{"formula": "CaO6Sc4", "sg": "C2/m, monoclinic", "xc": "r2SCAN", "ρ_calc [g/cm3]": 4.13, "decomposition energy (negative if stable) [meV per atom]": 33, "cohesive energy per atom [eV per atom]": 6.69, "total DOS at the Fermi energy [per eV per atom]": 0.16}
{"formula": "kesterite Ag2GeS4Zn", "sg": "I-4, tetragonal", "experimental value": "Ag2GeS4Zn (tetragonal): density = 4.6799 g/cm³ (calculated from X-ray cell)", "xc": "r2SCAN", "ρ_calc [g/cm3]": 4.66, "decomposition energy (negative if stable) [meV per atom]": -19, "cohesive energy per atom [eV per atom]": 3.35}
{"formula": "KO3Te", "sg": "Fm-3m, cubic", "xc": "r²SCAN+rVV10", "ρ_calc [g/cm3]": 5.30, "decomposition energy (negative if stable) [meV per atom]": 71, "cohesive energy per atom [eV per atom]": 3.81}
{"formula": "PrPt3", "sg": "Pm-3m", "xc": "r2SCAN", "ρ_calc [g/cm3]": 16.30, "total DOS at the Fermi energy [per eV per atom]": 0.649}
{"formula": "In2NTi2", "sg": "R-3m, rhombohedral", "xc": "r2SCAN", "ρ_calc [g/cm3]": 6.84, "decomposition energy (negative if stable) [meV per atom]": 35, "cohesive energy per atom [eV per atom]": 4.72, "total DOS at the Fermi energy [per eV per atom]": 0.57}
{"formula": "FeSi2Ti", "sg": "Pbam, orthorhombic", "case": "no spin", "xc": "r2SCAN", "ρ_calc [g/cm3]": 5.25, "cohesive energy per atom [eV per atom]": 5.22, "total DOS at the Fermi energy [per eV per atom]": 0.62}
{"formula": "Co2CuTe", "sg": "P-3m1, trigonal", "xc": "r2SCAN", "ρ_calc [g/cm3]": 7.35, "decomposition energy (negative if stable) [meV per atom]": 128, "cohesive energy per atom [eV per atom]": 3.85, "total DOS at the Fermi energy [per eV per atom]": 0.61}
{"formula": "In3AsP2", "sg": "Cc", "xc": "r²SCAN+rVV10", "ρ_calc [g/cm3]": 5.06, "decomposition energy (negative if stable) [meV per atom]": 2, "cohesive energy per atom [eV per atom]": 3.37}
{"formula": "CaHf6Li18Mg2N24Zr6", "sg": "C2/m, monoclinic", "xc": "r2SCAN", "ρ_calc [g/cm3]": 6.06, "decomposition energy (negative if stable) [meV per atom]": 11, "cohesive energy per atom [eV per atom]": 5.28}
{"formula": "BaHfN2", "sg": "R-3m, rhombohedral", "xc": "r2SCAN", "ρ_calc [g/cm3]": 9.16, "cohesive energy per atom [eV per atom]": 5.87, "total DOS at the Fermi energy [per eV per atom]": 0.043}
{"formula": "BiNi3Sn", "sg": "Pnma, orthorhombic", "xc": "r²SCAN+rVV10", "ρ_calc [g/cm3]": 10.78, "decomposition energy (negative if stable) [meV per atom]": 71, "cohesive energy per atom [eV per atom]": 4.20, "total DOS at the Fermi energy [per eV per atom]": 0.56}
{"formula": "C2Cr2Mn", "sg": "Pnma, orthorhombic", "xc": "r2SCAN", "ρ_calc [g/cm3]": 6.76, "decomposition energy (negative if stable) [meV per atom]": 34, "cohesive energy per atom [eV per atom]": 5.08, "total DOS at the Fermi energy [per eV per atom]": 0.52}